Calculated properties

crystal  system  theory  remark  result
clean Si(001)-2×1, strained by +1.5% in its plane  reaction SiH2Cl2(g) → SiHCl2* + H* (dissociative adsorption) at the two atoms of one dimer (bare Si and bare Si), 2.44 nm² cell  r2SCAN+rVV10  -  d_Si-Si (new bond, final state) 2.32 Å; H-Si bond length of the newly formed bond in the product 1.49 Å
adsorbate-free Ru(0001)  Ti atom (in C6H18N3Ti; bonded to 3 N, and to 3 Ru of the surface) of the adsorbed product of the step Ti(NMe2)4 → Ti(NMe2)3* + NMe2*, adsorbed at a surface density of 0.99 × 10¹⁴ per cm²  PBEsol ΔSCF on r2SCAN+rVV10 geometries  not checked against measurements; the product may have lower forms; less sure for a transition metal in a compound  core-level Ti 2p3/2 binding-energy shift (relative to Ti bonded to 4 N in gaseous Ti(NMe2)4, after adding the adsorbate-free surface's work function) -0.64 eV